Computed values

TiSeS in P-3m1, #164 / PBE+D3(BJ) / lattice parameter along the a axis 3.411 Å / cell length c 11.40 Å / ρ 4.595 g/cm³ / average nearest-neighbor distance ⟨dNN⟩ 2.475 Å / shortest bond length from Se to its first coordination sphere 2.529 Å / first-shell Se bond distance (max.) 2.529 Å
CuAu-I ordered InGaAs2 in P-4m2 / revPBE+D3(BJ) / min. optical phonon freq. at Γ (imag. as negative) 50.93 cm⁻¹